Simulation summary

Compound  Symmetry  Case  Theory  Remark  Result
tetragonal MgLa2Y  No. 123  -  HSEsol  -  density of states within about 0.2 eV of the Fermi energy 1.151 states/eV per atom; mean Fermi velocity ⟨v_F⟩ 3.182 10⁵ m/s
tetragonal Ta2Si (ditantalum silicide)  No. 140  (110) in-plane biaxial strain of +2.4%  OFR2  -  density of states within about 0.2 eV of the Fermi energy 0.559 states/eV per atom; E_strain 22.60 meV atom⁻¹; average in-plane stress (tensile positive) 9.254 GPa
tetragonal V2RhSi2  No. 127  -  WC  -  density of states within about 0.2 eV of the Fermi energy 0.816 states/eV per atom
Ni2AgSn  Cmcm  -  HISS  -  density of states within about 0.2 eV of the Fermi energy 0.329 states/eV per atom
NiZnAl  Pmmm  -  AM05  -  density of states within about 0.2 eV of the Fermi energy 0.375 states/eV per atom; mean Fermi velocity ⟨v_F⟩ 7.197 10⁵ m/s
tetragonal SrCa2AgN  No. 123  -  MN12-L  -  density of states within about 0.2 eV of the Fermi energy 0.593 states/eV per atom
orthorhombic ScIrGa2  No. 63  -  vdW-DF2  doubtful: it relaxed to a cell whose proportions differ from the given one's by over 8%  density of states within about 0.2 eV of the Fermi energy 0.670 states/eV per atom
trigonal Rh3Zn2Sb  No. 164  +2% [11-20] uniaxial strain  hybrid DFT (HSE06)  -  density of states within about 0.2 eV of the Fermi energy 0.335 states/eV per atom; E_strain 3.823 meV atom⁻¹; uniaxial stress (tension positive) 4.243 GPa
tetragonal Hf2GaBi3  No. 115  pressurized to 3 GPa  rSCAN  -  density of states within about 0.2 eV of the Fermi energy 0.412 states/eV per atom
rhombohedral Nb2NiAl3  No. 166  -  DFT (PBEsol)  -  density of states within about 0.2 eV of the Fermi energy 0.625 states/eV per atom; arithmetic mean of the Voigt and Reuss shear moduli 112.7 GPa; Hill-averaged Young's modulus 276.4 GPa; C11 316.3 GPa; C12 72.22 GPa; C13 105.7 GPa
tetragonal PdIn2  No. 140  (100) in-plane biaxial strain of +0.8%  DFT (LDA)  -  density of states within about 0.2 eV of the Fermi energy 0.384 states/eV per atom
trigonal Fe2Co  No. 164  +3% (0001) biaxial strain, out-of-plane dimension fixed  hybrid DFT (HSE06)  -  density of states within about 0.2 eV of the Fermi energy 0.350 states/eV per atom; degree of spin polarisation around E_F -39.00 %; max. atomic spin moment m_s 3.199 μB; E_strain 25.35 meV atom⁻¹; average in-plane stress (tensile positive) 10.27 GPa
tetragonal HfNbO4  No. 119  pressurized to 12 GPa  HSE03  -  density of states within about 0.2 eV of the Fermi energy 0.571 states/eV per atom
Ge4PbC3  P3m1  -  DFT (r2SCAN)  -  density of states within about 0.2 eV of the Fermi energy 0.214 states/eV per atom
tetragonal AuPt2Zn  No. 119  -  r2SCAN+rVV10  -  density of states within about 0.2 eV of the Fermi energy 0.527 states/eV per atom; mean Fermi velocity ⟨v_F⟩ 4.743 10⁵ m/s
half-Heusler MgPdSb  -  -  r2SCAN+SOC  -  density of states within about 0.2 eV of the Fermi energy 0.391 states/eV per atom; mean Fermi velocity ⟨v_F⟩ 8.305 10⁵ m/s
rhombohedral PtCoO2  No. 166  strained +1.5% in shear between [1-100] and [11-20]  DFT (r2SCAN)  -  density of states within about 0.2 eV of the Fermi energy 0.118 states/eV per atom; orientationally averaged unscreened plasma frequency 4.824 eV; product of resistivity and electron mean free path, averaged over directions 22.30 10⁻¹⁶ Ω m²; E_strain 0.768 meV atom⁻¹; shear stress σ_s 1.641 GPa
orthorhombic Nb3TiC2N2  No. 25  -  hybrid DFT (HSE06)  -  density of states within about 0.2 eV of the Fermi energy 0.311 states/eV per atom
SrYAl4  F-43m  -  hybrid DFT (HSE06)  -  density of states within about 0.2 eV of the Fermi energy 0.466 states/eV per atom
cubic NiSiP  No. 216  lattice parameters set to NiAlP values  DFT (LDA)  -  density of states within about 0.2 eV of the Fermi energy 0.575 states/eV per atom; mean Fermi velocity ⟨v_F⟩ 5.310 10⁵ m/s; max. atomic spin moment m_s 0.000 μB
cubic HfNi2Ga  No. 225  -  DFT (r2SCAN)  -  density of states within about 0.2 eV of the Fermi energy 0.661 states/eV per atom; mean Fermi velocity ⟨v_F⟩ 3.779 10⁵ m/s
tetragonal NiAgTe  No. 129  lattice parameters set to NiCuTe values  hybrid DFT (HSE06)  -  density of states within about 0.2 eV of the Fermi energy 0.293 states/eV per atom
orthorhombic PdS2F  No. 20  -  HISS  -  density of states within about 0.2 eV of the Fermi energy 0.250 states/eV per atom
cubic Mg2ScAu  No. 216  -  rev-vdW-DF2  -  density of states within about 0.2 eV of the Fermi energy 0.501 states/eV per atom; mean Fermi velocity ⟨v_F⟩ 4.393 10⁵ m/s